* Ag2 Cu1 Ru1 in I-4m2: GGA-PBEsol energy of formation 0.5 eV/atom
* Br3 Cs1 K2 in P-3m1: HSE (remark: doubtful: it includes the strain energy of another functional's geometry) energy of formation -1.9 eV/atom
* As2 Sr3 in P-3m1: LDA energy of formation -1.2 eV/atom; vs experiment: As2 Sr3 (phase not stated): formation enthalpy = -147.3 kcal/mol (298 K)
* Ag4 La1 Mg2 in I4/mmm: PET-OMAD-S (machine-learned potential) energy of formation -0.3 eV/atom